DFT results

PbAl4Sb4S in R3m; r²SCAN+rVV10; m_h* (harmonic average over directions): 0.264 mₑ
AlGa2PAs2 in I-4m2, +2% uniaxial strain along [100]; PBEsol (remark: doubtful); orientationally averaged electronic relative permittivity ε_r,∞: 11.35; long-wavelength refractive index n_∞ averaged over polarisation directions: 3.369
CaYPt2 in P4/mmm, +1.5% uniaxial strain along [001]; PBEsol; lowest ω_opt(Γ) (< 0 if imaginary): 73.01 1/cm
CrCuAl in P4/nmm; MACE-MPA-0 (machine-learned potential); volume per atom: 12.6 A^3/atom
TaNb3Au in Cmmm; HSE06; heat of formation: -0.08 eV atom⁻¹
Mg2V3O8 in P63mc; PBEsol (remark: doubtful: the cells may differ in a second way, such as a distortion that only some of them made, so their differences needn't come from the stated change); lowest ω_opt(Γ) (< 0 if imaginary): 80.08 1/cm
NbRu2Pt in P4/mmm; rev-vdW-DF2; calculated band gap E_g: 0.00 eV
RbAgBr2 in R-3m; PET-OMat-S (machine-learned potential); volume per atom: 32.4 A^3/atom
BeCu2SnSe2S2 in C2; PBEsol (remark: doubtful: the gap is so narrow that the bands may be inverted); m_e*: 0.08 mₑ
Zr4Mo in C2/m; r2SCAN; volume per atom: 21.4 A^3/atom
cubic magnesium dioxide, -1.5% biaxial strain in the (001) plane; PBEsol; lowest ω_opt(Γ) (< 0 if imaginary): 213.6 1/cm; orientationally averaged electronic relative permittivity ε_r,∞: 3.022; long-wavelength refractive index n_∞ averaged over polarisation directions: 1.738
AgCuZn2 in P63/mmc, on the lattice of MgCuZn2; r2SCAN; ⟨d_NN⟩: 2.571 Å; mean Ag-site bond distance (CN = 8): 2.749 Å
B2 NiAl in Pm-3m, +1.5% shear strain between [110] and [001]; r2SCAN; lowest ω_opt(Γ) (< 0 if imaginary): 299.3 1/cm
MnIr3Al2 in P-3m1; HSE06; density of states within about 0.4 eV of the Fermi energy: 0.194 states/eV per atom; spin polarization near the Fermi level: 39.37 %; largest local magnetic moment (spin contribution): 4.147 μB
TaTiMo2Si4 in Pm; r2SCAN; mean Ta-site bond distance (CN = 7): 2.633 Å
Ca2Pb3O8 in C2/m, at 10 GPa; PBEsol; volume per atom: 13.9 A^3/atom
NiPtCu8 in P4/m; PBEsol; lowest ω_opt(Γ) (< 0 if imaginary): 116.1 1/cm
AgCu in Pm-3m, on the lattice of PdCu; HSE06 (remark: doubtful); mean Fermi velocity ⟨v_F⟩: 15.76 10⁵ m/s
Cs5HBrF3 in Cm; HSE06 (remark: doubtful: it includes the strain energy of another functional's geometry); energy of mixing ΔE_mix (reference states: Cs5HF4 and Cs5HBr4, both in space group C2/m): 31.79 meV per atom
Mg3TiRh4 in P4/mmm; PET-OMat-S (machine-learned potential); polycrystalline shear modulus in the Voigt-Reuss-Hill approximation: 64.31 GPa; polycrystalline Young's modulus (Hill): 166.1 GPa; elastic stiffness c11: 227.0 GPa; elastic stiffness c12: 84.79 GPa; elastic stiffness c13: 92.85 GPa; elastic stiffness c33: 199.6 GPa
ordered Ag2ZnSn0.5Ge0.5S4 in P1; r2SCAN; heat of formation: -0.51 eV atom⁻¹
Y2HfAs3 in P-3m1; BEEF-vdW; density of states within about 0.2 eV of the Fermi energy: 0.289 states/eV per atom; polarization-averaged intraband plasma energy: 3.759 eV; free-carrier plasma energy in the ab plane: 4.127 eV; ħω_p,c: 2.883 eV; mean ρ_0 × λ over crystal directions: 24.17 10⁻¹⁶ Ω m²; ab-plane ρ × λ: 20.03 10⁻¹⁶ Ω m²
HfAu2Al in P63/mmc; rev-vdW-DF2 (remark: doubtful: it includes the strain energy of another functional's geometry); heat of formation: -0.51 eV atom⁻¹
NiW3B4 in Cm; PET-OMat-S (machine-learned potential) (remark: doubtful: the cell and its end members may not have kept one structure); energy of mixing ΔE_mix (reference states: WB and NiB, both in space group Cmcm): 46.97 meV per atom
MgZnSe2 in R3m, at 3 GPa; DD-r²SCANH; calculated minimum direct band gap: 3.479 eV
CsInTe in P3m1; PBEsol; bulk modulus B: 16 GPa
tetrapalladium sulfide in P-421c, -1% uniaxial strain along [110]; r²SCAN+D3(BJ); volume per atom: 14.6 A^3/atom
MgPb3SnS5 in R3m; PBEsol; lowest ω_opt(Γ) (< 0 if imaginary): 35.69 1/cm
InAlPAs in Cc; PBEsol (remark: doubtful); static dielectric constant ε_0: 13.1
LaCeNi2O6 in R32; MS0; calculated band gap E_g: 0.00 eV
Li6OTe2 in P-3m1; GW (G0W0 from PBEsol); calculated band gap E_g: 2.56 eV
Sr2MnMgO2Se2 in Cm; WC (remark: doubtful: it includes the strain energy of another functional's geometry); heat of formation: -2.04 eV atom⁻¹